When CdZnAs4 in P41 (temperature: 900, bands: hse06, doping: 19) is calculated with Boltzmann transport with scattering in proportion to the density of states (r2SCAN's bands fitted to HSE06's, with spin-orbit coupling), the Seebeck coefficient with 10¹⁹ electrons per cm³ at 900 K, with scattering in proportion to the density of states is -324 μV/K and the Seebeck coefficient with 10¹⁹ holes per cm³ at 900 K, with scattering in proportion to the density of states is 418 μV/K.